First-principles data

[GGA-PBEsol] Rb2Na2Cu2SbP (space group Pm) (remark: doubtful: the cell and its end members may not have kept one structure): energy of mixing from RbNaCuP and RbNaCuSb in the P21/m structure = 2.411 meV/atom